DFT results

* Hf-Mn-Ru compound Hf<sub>5</sub>Mn<sub>4</sub>Ru in #123, (1 1 0) surface, 6.7 Å thick film: r²SCAN specific surface energy 1.81 J m-2
* Mn-Al compound MnAl<sub>3</sub> in #136, (1 0 0) surface, 9.3 Å thick film: r2SCAN+rVV10 (remark: doubtful: it includes the strain energy of another functional's geometry) specific surface energy 1.83 J m-2
* (1 0 0) ZnBeGe<sub>2</sub>As<sub>4</sub> surface in #121, 8.3 Å thick film: HSE06 (remark: doubtful: it includes the strain energy of another functional's geometry) specific surface energy 1.05 J m-2
* La3Y2 in R-3m, (0001) surface, 14.6 Å film: LDA (remark: doubtful: it includes the strain energy of another functional's geometry) specific surface energy 0.81 J m-2
* Fe-Ni compound Fe<sub>5</sub>Ni<sub>7</sub> in #12, (1 0 0) surface, 15.8 Å thick film: PBEsol specific surface energy 2.75 J m-2
* Mg-Hf-Pt compound MgHf<sub>3</sub>Pt<sub>2</sub> in #26, (1 1 0) surface, 7.8 Å thick film: MACE-MPA-0 (machine-learned potential) specific surface energy 1.69 J m-2
* NbMn<sub>4</sub>P<sub>2</sub> (niobium manganese phosphide) in #136, (0 0 1) surface, 5.4 Å thick film: r²SCAN specific surface energy 2.90 J m-2
* Hf-Rh-Co-Al compound Hf<sub>3</sub>RhCo<sub>2</sub>Al<sub>3</sub> in #189, (10-10) surface, 5.9 Å thick film: r²SCAN specific surface energy 2.41 J m-2
* (1 0 0) Cs<sub>2</sub>TeCl<sub>4</sub>Br<sub>2</sub> surface in #139, 7.5 Å thick film: r2SCAN+SOC (remark: doubtful: it includes the strain energy of another functional's geometry) specific surface energy 0.10 J m-2
* Ag5Al3 in C2/m, (100) surface, 4.6 Å film: EAM (force field) specific surface energy 1.13 J m-2
* SrPb<sub>2</sub>Te<sub>3</sub> (strontium lead telluride) in #164, (11-20) surface, 4.6 Å thick film: HSE06 specific surface energy 0.25 J m-2
* Pt2Cu in Cmcm, (001) surface, 9.7 Å film: rMS-RPBEl (remark: doubtful: it includes the strain energy of another functional's geometry) specific surface energy 2.04 J m-2